DFT results

GaSe monolayer supported on a polar α-In2Se3-like Al2Se3 monolayer, 1×1 cell on a 1×1 polar layer, mismatch taken up by the polar layer, as its dipole flips from pointing away from GaSe to pointing at it | optB86b-vdW (remark: not checked against measurements; sensitive to the choice of valence shells) | change in energy 0.59 meV/Å²
monolayer ZrS2 on a polar monolayer of α-In2Se3-type Ga2Se3, 1×1 on 1×1 cells, the polar layer strained to fit, as the polar layer's dipole switches from away from ZrS2 to toward it | rev-vdW-DF2 (remark: not checked against measurements; rough, as the gap is nearly or fully closed; sensitive to the choice of valence shells) | change in energy -1.06 meV/Å²
SnSe2 monolayer supported on a polar α-In2Se3-like Al2Se3 monolayer, 1×1 cell on a 1×1 polar layer, mismatch taken up by the polar layer, as its dipole flips from pointing away from SnSe2 to pointing at it | optB86b-vdW (remark: not checked against measurements; rough, as the gap is nearly or fully closed; sensitive to the choice of valence shells) | change in energy 0.42 meV/Å²